Computed values

crystal & space group & theory & remark & directionally averaged hole effective mass (harmonic mean) [m₀] \\
\hline
LiAgS & No. 216 & DFT (LDA) & doubtful: the gap is so narrow that the bands may be inverted & 0.126 \\
Ga$_4$AlPAs$_4$ & No. 160 & DFT (LDA) & - & 0.105 \\
Ag$_2$HgSiS$_2$Se$_2$ & No. 42 & r2SCAN+SOC & - & 0.678 \\
B$_3$PAsSb & No. 8 & DFT (r2SCAN) & - & 0.240 \\